GGA-PBEsol run on Sr2PdAg in P21/m finished: D(E) averaged from about 0.2 eV below to about 0.2 eV above EF = 0.499 states/eV per atom
MACE-MPA-0 (machine-learned potential) run on YRu3AlSn in P6/mmm finished: total energy with respect to the P-6m2-ordered phase = 19.58 meV per atom